{"compound": "Pb3Hf2SnO9", "space_group": "Pm, #6", "system": "cell parameters taken from Pb3Ti2SnO9", "method": "DFT-PBEsol", "remark": "doubtful", "hole eff. mass (directional harmonic avg.) [m_0]": 0.680}